First-principles data

Compound  Space group  Case  Method  Result  experiment
Ca-In compound CaIn2  No. 194  -  PBEsol  lattice parameter a 4.874 angstrom; unit-cell parameter c 7.638 angstrom; ρ_calc 5.700 g cm⁻³; average nearest-neighbor distance 3.008 angstrom; shortest Ca nearest-neighbour distance 3.211 angstrom; longest Ca bond length in the first coordination shell 3.819 angstrom  a = 4.895, c = 7.75 Å (CaIn2 type)
VTaCSi  R3m  -1% uniaxial strain along [0001]  PBE  lattice parameter a 3.050 angstrom; unit-cell parameter c 19.28 angstrom; ρ_calc 8.720 g cm⁻³; average nearest-neighbor distance 2.225 angstrom; shortest C nearest-neighbour distance 2.033 angstrom; longest C bond length in the first coordination shell 2.171 angstrom  -